First-principles data

PET-MAD-S 1.6 (machine-learned potential) gives monoclinic Ge₂Si (P2/m, No. 10) a formation energy of 0.00 eV per atom.